Task: estimate the GGA-PBEsol result for the Σ5 (430)/(100)[001] asymmetric tilt grain boundary in bcc Nb (remark: not checked against measurements; may depend on the cell's size).
Answer: ideal work of separation 3.79 J m⁻²

Task: estimate the r2SCAN+rVV10 result for the ligand transfer F* + SiHCl(CH3)2 → Cl* + SiHF(CH3)2, which hands Cl to a top Al atom (originally bonded to 5 F) on glassy AlF3 (simulation cell with a 1.39 nm² cross-section parallel to the surface) (remark: one site of one small amorphous model).
Answer: Cl-Al distance of the newly formed bond in the product 2.08 Å

Task: estimate the r²SCAN result for F bound to the Si vacancy in CoSi [P2_13, cubic] (F with 6 Co and 3 Si neighbors).
Answer: F vibrational energy ħω (lowest of three modes, frozen host lattice) 22 meV, F LVM energy (middle of 3 modes, fixed host) 22 meV and highest F vibrational frequency ħω in the rigid-lattice approximation 31 meV

Q: What does rev-vdW-DF2//r2SCAN+rVV10 give for AlMe3 adsorbed on hydroxylated MgO(111), with 13.1 bridging OH per nm² (coverage 1.09 per nm², intact) (remark: not checked against measurements)?
A: The adsorption energy referenced to half a gas-phase Al2Me6 dimer is -1.03 eV.

Q: What does r²SCAN give for an ordered alloy with tin at a site fraction x = 1/2 on the germanium sublattice of Ge [Fd-3m, cubic] (GeSn (F-43m), uncharged cell, stretched in the [111] direction with all other strains free to relax)?
A: The lateral strain normal to both the tensile axis and [1-10] at 1% elongation is -0.2 %, the lateral strain normal to both the tensile axis and [1-10] at 2.5% elongation is -0.4 %, the lateral strain normal to both the tensile axis and [1-10] at 5% elongation is -0.7 %, the lateral strain normal to both the tensile axis and [1-10] at 7.5% elongation is -1.0 %, the lateral strain normal to both the tensile axis and [1-10] at 10% elongation is -1.3 % and the lateral strain normal to both the tensile axis and [1-10] at 12.5% elongation is -1.5 %.

Q: What does DLPNO-CCSD(T)/CBS//B3LYP-D4 plus ωB97M-V/SMD solvation give for the aqueous cleavage of the Si-O bond of SiH2(OH)-OSiH3 (a cluster model of hydrogen silsesquioxane) by acid hydrolysis with H3O⁺ (3 further explicit waters, etchant at 1 mol/L, associative path) (remark: this method missed its lab check; in ωB97M-V/SMD it lies below a neighboring minimum, so is no barrier from that side; probably too high, as the hydronium must stay beside the bond)?
A: The ΔG‡(TS1) vs. separated reactants (Si–O formation + H transfer, 25 °C) is 84.0 kJ/mol and the ΔG‡ of the second TS (Si–O scission with H transfer, 25 °C) measured from the separated reactants is 82.9 kJ/mol.

Q: What does DD-PBE0 on HSE06 geometries give for a C_N center in sinoite (Si2N2O) (charge 0, spin 1/2, about C1 symmetry, nucleus: O with 2 Si at 1.62 Å, 2.76 Å from the atom with the most spin)?
A: The ¹⁷O isotropic hyperfine coupling constant is -19.2 MHz, the axial component of the ¹⁷O hyperfine tensor, (A∥ − A_iso)/2 is -3.06 MHz, the e²qQ/h for ¹⁷O is -5.21 MHz and the N↑ − N↓ in the atom's Voronoi cell is 0.021 electrons.

Q: What does ωB97M-V/SMD//B3LYP-D4 give for the oxidation of the silicon model compound Si(SiH3)2(OH)–H at the Si–H bond with AcOOH in water (3 additional explicit water molecules, 1 M etchant, stepwise oxidation) (remark: this method missed its lab check)?
A: The electronic energy ΔE of the prereaction complex referenced to the free reactants is -40.3 kJ/mol, the E_el(TS1, Si-O formation) − E_el(separated reactants) is 16.0 kJ/mol, the electronic energy of adduct IM1 with respect to the separated reactants is 8.7 kJ/mol, the electronic energy of the second transition state (2 hydrogen transfers) with respect to the isolated reactants is 12.2 kJ/mol, the ΔE_elec of INT2 (adduct) vs. separated reactants is -24.8 kJ/mol and the electronic energy of the third transition state relative to the separated reactants (H-O forms, Si-H breaks, O-O breaks and 3 H transfers) is 46.1 kJ/mol.

Task: estimate the B2GP-PLYP-D3(BJ)//ωB97X-D3(BJ) result for the gas-phase dissociative electron attachment e⁻ + ZnMe(CH2Ph) → ZnMe⁻ + CH2Ph (remark: not checked against measurements; spin-contaminated).
Answer: thermochemical reaction threshold ΔE(0 K) 1.97 eV

Task: estimate the r²SCAN result for 4H-SiC (space group P6₃mc) in which Ga replaces 2.78% of the Si atoms (1.3×10²¹ cm⁻³) (periodic array of neutral dopants, site beside 4 C (hexagonal), at the undoped r2SCAN lattice, site symmetry 3m) (remark: not checked against measurements; another form is close in energy, and other methods may prefer it).
Answer: change in the hole Fermi energy due to spin-orbit coupling (measured down from the valence band edge, rigid-band undoped host, same hole count) 0.004 eV

Q: What does PBEsol on HSE06 geometries give for the V_C-Mg_Si complex in 4H-SiC [P6_3mc, hexagonal] (4H polytype, charge -1, spin 1/2, on the hexagonal site of C and the quasi-cubic site of Si, about Cs symmetry, nucleus: Si with 3 C at 1.87 to 1.91 Å, 3.2 Å from the atom with the most spin, mean of 2 alike)?
A: The N↑ − N↓ in the atom's Voronoi cell is 0.093 electrons.

Q: What does optB88-vdW//rev-vdW-DF2 give for the reaction RuO(dmbd)* → Ru(dmbd)* + O* on Ru(10-11) (dmbd: 2,3-dimethylbutadiene) (remark: this method puts whole depositions too far uphill)?
A: The reaction energy at infinite separation of the adsorbed species is -0.33 eV.

Task: estimate the RPBE on rescaled rev-vdW-DF2 geometries result for N in place of one Ta atom 3.7 Å below the N-terminated ε-TaN(10-11) surface (nitrogen relaxes away from the ideal site) (remark: the same calculation in rev-vdW-DF2 missed its lab check on pure metals; metastable, as a structure with a displaced host atom lies over 1 eV lower).
Answer: energy change on replacing one tantalum atom with nitrogen drawn from gaseous NH3 less 3/2 H2, the removed atom going to solid tantalum 6.68 eV

Task: estimate the r2SCAN+rVV10 result for the reaction In(CH3)3(g) → In(CH3)2* + CH3* (dissociative adsorption) at two bonded surface atoms (bare Si and bare Si) on H-terminated Si(110) except at the reaction site (cell cross-section 1.25 nm² parallel to the surface).
Answer: bond distance of the new In-Si bond in the product state 2.63 Å and bond distance of the new C-Si bond in the product state 1.89 Å

Task: estimate the CCSD(T)//PBE0-D3(BJ) result for the gas-phase reaction Bi(NCO)3 → Bi(NCO)2 + NCO (remark: not checked against measurements).
Answer: bond dissociation energy at 298 K (as an enthalpy) 295.0 kJ/mol

Task: estimate the HISS result for a regular Hf-O bond near the interface of HfO2/nitrided SiO2 on Si(001) (1.1 Å into the amorphous SiO2 from interface 2, the first interface of SiO2 with HfO2, total charge 0, reaction: Hf-O + H2 → Hf-H + H-O) (remark: one path at one site in one model; the bonds that change differ from those named; an end point may not be fully relaxed; not checked against measurements).
Answer: forward reaction barrier 2.43 eV, reverse activation energy 0.85 eV and energy change of the reaction (products minus reactants) 1.58 eV

Q: What does transition-state theory on rev-vdW-DF2//r2SCAN+rVV10 give for the reaction RuCp2 → C10H9Ru* + H* (by C-H scission, on the surface's metal atoms; RuCp2 = bis(cyclopentadienyl)ruthenium) at a full inhibitor layer of trimethoxy(propyl)silane (bound by Si(nPr)(OMe)3 → SiC5H13O2* + CH3O*; 1.7 per nm²) on bare TiN(100) (1.78 nm² cell, gas at 10 Pa) (remark: not checked against measurements; no saddle was found; the products lie above the transition state; with estimated vibrations)?
A: The log10 γ (γ = reaction probability per collision) at 250 °C is -21.1.

Task: estimate the scalar-relativistic LDA result for a free pair of neutral chlorine and lanthanum atoms (lowest electronic state found, relative to the separated-atom limit) (remark: not checked against measurements).
Answer: interatomic potential at 0.25 Å 9821.9 eV, interatomic potential at 0.3 Å 6423.0 eV, interatomic potential at 0.35 Å 4316.6 eV, interatomic potential at 0.4 Å 3024.0 eV, interatomic potential at 0.45 Å 2194.4 eV and interatomic potential at 0.5 Å 1635.8 eV

Task: estimate the ωB97X-D3(BJ) result for the gas-phase transition state leading from C6H5NH2 + SiH(NH2)3 to H2 + Si(NH2)3(NHC6H5) (singlet path; second reactant: a molecular model of a hydride on nitride; surface modeled: silicon nitride).
Answer: interatomic distance R(H-N) of the cleaving bond 1.20 Å, Mayer bond order (MBO) of the H–N bond being broken 0.47, interatomic distance R(Si-H) of the cleaving bond 1.92 Å, Mayer bond order (MBO) of the Si–H bond being broken 0.48, forming H–H bond length 1.16 Å and forming H···H Mayer bond order 0.42

Task: estimate the rev-vdW-DF2//r2SCAN+rVV10 result for the reaction Sc* + SiCl4(g) → [1 Si in Sc's place, with 1 Cl adsorbed]* + ScCl3(g) at a top Sc atom (originally bonded to 5 O) on Sc2O3 (bixbyite), (111) surface, no adsorbates (simulation cell with a 1.67 nm² cross-section parallel to the surface) (remark: not checked against measurements).
Answer: ΔE of the conversion reaction -0.92 eV

Q: What does HISS give for V_O defect in the interface region of a-Al2O3 on a-InGa3Zn2O8 (d = 6.3 Å from interface 1 into a-InGa3Zn2O8, first shell 1 Ga / 2 In / 1 Zn, E_F = E_V (a-InGa3Zn2O8), μ ref. O2 molecule) (remark: one site in one model; not checked against measurements)?
A: The formation energy for a defect charge of 0 is 3.82 eV.

Task: estimate the r2SCAN ΔSCF on r2SCAN+rVV10 geometries result for a surface Hf atom (bonded to 6 O, and to O of the adsorbate; 1.6 Å below the adsorbate-free surface's top heavy atom; one of 2 alike) beside intact adsorbed Si(nPr)(OMe)3 on hydroxylated monoclinic HfO2(-111), with 2.3 terminal OH and 2.3 bridging OH per nm² (coverage 0.76 per nm²) (remark: its lab check passed, but had no case like this; its calibration, in a metal, may not carry over; less sure for a transition metal in a compound).
Answer: Hf 4f7/2 BE (vs. E_vac of the adsorbate-free surface, one-point calibration to experiment) 21.42 eV

Task: estimate the HISS result for Cl on O's site in amorphous InGaZnO4 of low density (5.53 g/cm³) (remark: a learned potential made the glass; not checked against measurements; the sites that gave a value needn't be typical).
Answer: width (standard deviation) of the distribution over sites of V_O filling energies (from half a molecule of Cl2, charge going from 0 to +1, E_F = E_CBM) 0.55 eV and width (standard deviation) of the distribution over sites of V_O filling energies (from half a molecule of Cl2, charge going from +2 to +1, E_F = E_CBM) 0.67 eV

Q: What does r²SCAN give for Mg-substituted wurtzite ZnO (66.7% cation-site substitution) ((0001) film, 0% biaxial strain, one Mg32Zn16O48 SQS) (remark: not checked against measurements)?
A: The lattice parameter a is 3.263 Å and the c-axis lattice parameter is 5.120 Å.

Task: estimate the rev-vdW-DF2 result for interstitial oxygen just below the copper (100) surface (1.7 × 10¹⁴ O atoms/cm², most stable position in the 2.15–4.3 Å depth range).
Answer: O vib. freq. (fixed host, min. of 3 modes) 339 cm⁻¹, O vibrational frequency (second highest of three modes, frozen lattice) 400 cm⁻¹ and wavenumber ν̃ of the highest of three localised oxygen vibrations in a static lattice 404 cm⁻¹

Task: estimate the PBE0-D3(BJ) result for gaseous Hf(tBu)4.
Answer: central-atom-to-ligand Hf-C distance 2.237 Å, IAO charge on the central Hf 1.42 e and q(Hf) of the central atom from Bader analysis 2.21 e

Q: What does PBE0-D3(BJ)/SMD//B3LYP-D4 with no outer waters and a literature proton hydration energy give for H⁺ release from aqueous [CrCl2(H2O)4]⁺ to form dissolved [CrCl2(OH)(H2O)3] (remark: the same calculation in ωB97M-V/SMD missed its lab check; the method's mean absolute error on like measurements is 4.1 log units)?
A: The acid dissociation exponent at 25 °C is 3.9.

Q: What does r2SCAN-D4//ωB97X-D3(BJ) give for the gas-phase dissociative electron attachment e⁻ + HCOOMe → CH2OCHO⁻ + H (parent molecule: methyl formate) (remark: not checked against measurements)?
A: The thermochemical reaction threshold ΔE(0 K) is 3.42 eV.

Task: estimate the r2SCAN + transition-state theory with a kT/h prefactor result for a near-interface Si dangling bond backed by three Si, HfO2 on Si(001) (0.6 Å into the Si from interface 1, the upper (001) face of Si against HfO2, total charge 0, reaction: Si• + H2O → Si-OH + H) (remark: one path at one site in one model; the released atom ends up bonded, not free; an end point may not be fully relaxed; more than one step, with one saddle converged; not checked against measurements).
Answer: decadic logarithm of the forward rate constant in 1/s, corrected for zero-point energy, at 125 °C -2.9, decadic logarithm of the forward rate constant in 1/s, corrected for zero-point energy, at 400 °C 3.8, zero-point-corrected log10 of the reverse reaction rate in s⁻¹ at 125 °C -1.2 and zero-point-corrected log10 of the reverse reaction rate in s⁻¹ at 400 °C 4.8

Task: estimate the PBEsol with a finer k-mesh on r2SCAN+rVV10 geometries result for a shorted Hf0.5Zr0.5O2-based FeCAP (Pca21 phase, (111) orientation) with Pt(111) electrodes (6 cation planes thick, ordered alloy, fcc Pt strained to fit the film, abrupt single-domain model, polarization counted from cubic fluorite, polarized from bottom to top, with one O vacancy in the outermost layer at the top interface, one per 45 Å², neutral cell) (remark: not checked against measurements; an electrode reconstructed).
Answer: vacancy creation energy referred to O2 at 0 K, with no correction 2.53 eV

Task: estimate the RPBE//rev-vdW-DF2 result for the reaction Ni(cyclo[CCHCHCHCH])* → Ni* + cyclo[CCHCHCHCH]* on Ni-terminated δ-Ni2Si(100) (axes b < a < c) (remark: this method puts whole depositions too far uphill).
Answer: reaction energy at infinite separation of the adsorbed species 0.25 eV

Task: estimate the r²SCAN result for Ni substituting for Si at the metastable form of the coincidence interface of Si-terminated NiSi2(111) with O-terminated α-quartz SiO2(0001) (most stable site, one antisite atom per 0.88 nm², matched at 7:4 surface cells, rotated by 19.1°, SiO2 strained by 2.4% and 2.4%) (remark: an idealized interface, with no sites tried inside the SiO2; the partner has distorted; the clean interface may be only metastable).
Answer: smallest Ni-Si interatomic spacing involving the antisite atom 2.36 Å, shortest Ni-Ni bond length at the antisite atom 2.43 Å, Bader charge of the Ni antisite -0.15 e and volume of the Voronoi polyhedron around the Ni antisite atom 12.6 Å³